At the r²SCAN level, vanadium sulfide (VS) [P6$_3$/mmc] shows a largest atomic moment of 2.22 μB, a magnetisation of 0.00 T and a lead of parallel spins over the best other order of -353 meV per magnetic atom. At the r²SCAN+U level, Ca2Tm2Cu5O10 [P21/c] (remark: 4f moments left out) shows a largest atomic moment of 0.66 μB, a magnetisation of 0.00 T and a lead of parallel spins over the best other order of -5 meV per magnetic atom. At the r²SCAN+rVV10 level, sodium copper molybdenum nitride (NaCuMo$_2$N$_4$) [R$\bar{3}$m] (remark: the magnetic order is undecided) shows a largest atomic moment of 0.21 μB, a magnetisation of 0.05 T, a size of the spin polarisation at Fermi level of 9 % and a lead of parallel spins over the best other order of 3 meV per magnetic atom. At the r²SCAN+U level, bismuth copper oxide (BiCu$_2$O$_4$) [Imma] (remark: the magnetic order is undecided) shows a largest atomic moment of 0.67 μB, a magnetisation of 0.13 T, a size of the spin polarisation at Fermi level of 74 % and a lead of parallel spins over the best other order of 1 meV per magnetic atom. According to r²SCAN, Fe$_2$CoNi$_5$ intermetallic [I4/mmm] has a largest atomic moment of 3.12 μB, a magnetisation of 1.53 T, a size of the spin polarisation at Fermi level of 33 % and a lead of parallel spins over the best other order of 119 meV per magnetic atom. According to r²SCAN+rVV10, iron vanadium selenide (Fe$_2$VSe$_3$) [P2$_1$/m] has a largest atomic moment of 3.05 μB and a magnetisation of 0.00 T. At the r²SCAN+U level, chromium titanium vanadium oxide (CrTi$_2$V$_2$O$_8$) [P1] (remark: the magnetic order is undecided) shows a largest atomic moment of 2.38 μB, a magnetisation of 0.17 T and a lead of parallel spins over the best other order of -13 meV per magnetic atom. At the r²SCAN level, L12 Mn$_3$Sb [Pm$\bar{3}$m] shows a largest atomic moment of 4.00 μB, a magnetisation of 0.57 T, a size of the spin polarisation at Fermi level of 49 % and a lead of parallel spins over the best other order of -119 meV per magnetic atom. At the r²SCAN level, B2 MnRh (remark: the magnetic order is undecided) shows a largest atomic moment of 3.90 μB, a magnetisation of 0.00 T, a size of the spin polarisation at Fermi level of 0.00 % and a lead of parallel spins over the best other order of -1 meV per magnetic atom. In experiments on MnRh (tetragonal CuAu (L1_0) type, P4/mmm), the ordered moment is 2.3 μB (for Mn, 77 K, neutron diffraction). At the r²SCAN+U level, Ni5GeO8 [R-3m] shows a largest atomic moment of 1.74 μB, a magnetisation of 0.00 T, a size of the spin polarisation at Fermi level of 100 % and a lead of parallel spins over the best other order of -40 meV per magnetic atom. According to r²SCAN+U, BeNiAs$_2$O$_7$ [P1] (remark: the magnetic order is undecided) has a largest atomic moment of 1.66 μB, a magnetisation of 0.22 T and a lead of parallel spins over the best other order of -0.2 meV per magnetic atom. At the r²SCAN+U level, Ni(BrO$_3$)$_2$ [P2$_1$] (remark: the magnetic order is undecided) shows a largest atomic moment of 1.71 μB, a magnetisation of 0.18 T and a lead of parallel spins over the best other order of 0.0 meV per magnetic atom.